First-principles data

formula & space group & system & theory & remark & κ$_{ph}$ at T = 200 K [W/mK] & κ$_{ph}$ at T = 400 K [W/mK] & κ$_{ph}$ at T = 600 K [W/mK] \\
\hline
3C-SiC & F-43m & interstitial Au, charge +1, no free-carrier scattering, 1e20 defects/cm³ & HSE06 (partly with r2SCAN force constants) + T-matrix and Boltzmann transport & the same calculation in r2SCAN missed its lab check on dopants that give free carriers; the defect's scattering is probably a little low; from a small supercell, whose images affect the defect strongly & 151 & 116 & 93.2 \\